Computed values

compound  system  functional  remark  quadrupole coupling C_Q of ¹⁷O [MHz]  field-gradient asymmetry η
amorphous Ga-Zn mixed oxide with a molar Ga-to-Zn ratio of 2:1  O atom (bonded to 3 Ga and 1 Zn at 1.85 to 2.40 Å), defect-free, quenched sample 3  r2SCAN  such values missed their lab check; a learned potential made the glass  3.62  0.49